{"formula": "HfSe₂", "case": "nanosheet, uniaxial strain of +1.6% in the sheet plane, transverse to the shortest primitive vector", "xc": "PBE", "remark": "without LO-TO splitting", "highest optical phonon frequency at Γ [1/cm]": 219}
{"formula": "9R Li", "case": "ε = +2% along [0001], all other strain components zero", "xc": "MEAM (force field)", "remark": "without LO-TO splitting", "highest optical phonon frequency at Γ [1/cm]": 219}
{"formula": "TaLuO₄", "sg": "No. 115", "xc": "PET-OMat-S (machine-learned potential)", "remark": "without LO-TO splitting", "highest optical phonon frequency at Γ [1/cm]": 658}
{"formula": "SnZrMg₂O₆", "sg": "No. 123", "xc": "PBE", "remark": "without LO-TO splitting", "highest optical phonon frequency at Γ [1/cm]": 855}